Calculations on an O vacancy near the interface of monoclinic ZrO$_{2}$(001) on amorphous SiO$_{2}$ (0.6 Å from interface 1 in a-SiO$_{2}$, coordinated by 1 Si and 1 Zr) with r2SCAN (remark: one site in one model; one charge is only metastable; the same calculation in HSE06 missed its lab check) yield a trap energy above the monoclinic ZrO$_{2}$ valence band, 0/-1 transition of 4.26 eV.